DFT results

Q: What does DFT-PBEsol give for SnMgCa2BaSiO8 [P3, no. 143] (remark: doubtful: the cell and its end members may not have kept one structure)?
A: The mixing enthalpy with respect to P-3 BaCa2MgSi2O8 and P-3 BaCa2MgSn2O8 is 27.38 meV/atom.